Computed values

Crystal; System; Functional; Remark; Result
amorphous Be2P2O7 on 4H-SiC; -; r2SCAN with hybrid band edges; "a learned potential made the glass; this method failed a lab check: barrier for electrons"; electron barrier 3.653 eV
Hf3Al3C5 (0001) deposited on RbMnF3 (111); -; r2SCAN+rVV10 with HSE06 band edges; this method failed a lab check: a barrier's change between two metals on one substrate; "electron barrier 2.75 eV; hole barrier 2.74 eV"
Y3Si5 on Si(110), with segregated Sc; -; r2SCAN with HSE06 band edges; this method failed its lab check; "electron barrier 0.37 eV; hole barrier 0.75 eV"
Si(111)/TiSi(001) heterointerface with S atoms occupying Si sites; 1.95×10¹⁴ atoms/cm²; DFT-HSE06; "a lone dopant may differ; an idealized interface; the same calculation in r2SCAN failed its lab check"; "electron barrier 0.23 eV; hole barrier 0.92 eV"
LaPb3/InGaP2 (110) interface; -; r2SCAN with HSE06 band edges; this method failed its lab check; "electron barrier 0.90 eV; hole barrier 0.84 eV"
ScRe2 on GaN(000-1); -; r2SCAN with HSE06 band edges; this method failed its lab check; "electron barrier -0.35 eV; hole barrier 3.50 eV"
P63/mmc Dy(10-11) on Pmc21 InGaN2(010) [wurtzite (10-10)]; -; r2SCAN+rVV10 with HSE06 band edges; "this method failed a lab check: a barrier's change between two metals on one substrate; 4f levels left out"; "electron barrier -0.35 eV; hole barrier 1.94 eV"
Nb (110) deposited on YAlO3 (001); -; r2SCAN+rVV10 with HSE06 band edges; this method failed a lab check: a barrier's change between two metals on one substrate; "electron barrier 2.69 eV; hole barrier 4.66 eV"
ZrAl3/InGaAs2 (110) interface; -; r2SCAN with HSE06 band edges; this method failed its lab check; "electron barrier -0.10 eV; hole barrier 0.62 eV"
Pd3P on 6H-SiC(000-1); -; r2SCAN with HSE06 band edges; this method failed its lab check; "electron barrier 0.83 eV; hole barrier 2.08 eV"
TiAl (001) deposited on CrN (100); -; r2SCAN+rVV10 with HSE06 band edges; this method failed a lab check: a barrier's change between two metals on one substrate; "electron barrier 0.33 eV; hole barrier 1.29 eV"
TiIr/Si (110) interface; -; r2SCAN with HSE06 band edges; this method failed its lab check; "electron barrier 0.42 eV; hole barrier 0.70 eV"
ScSe/β-Ga2O3 (100) interface; -; r2SCAN with HSE06 band edges; this method failed its lab check; "electron barrier -0.25 eV; hole barrier 4.44 eV"
NbB2 (10-11) deposited on Rb2Te (110); -; r2SCAN+rVV10 with HSE06 band edges; this method failed a lab check: a barrier's change between two metals on one substrate; "electron barrier 0.63 eV; hole barrier 1.89 eV"
Ir (001) bonded to MgCO3 (10−14); -; r2SCAN+rVV10 with HSE06 band edges; -; electron barrier 3.22 eV
4H-SiC with an a-CaHfO3 overlayer; -; r2SCAN with hybrid band edges; "a learned potential made the glass; this method failed a lab check: barrier for electrons"; electron barrier 0.283 eV